1. LaLuO3 (space group C2/m), -1% uniaxial strain along [100]: r²SCAN maximum distance from La to its first-shell neighbors 2.662 angstrom, strain averaged over the two transverse directions 0.394 %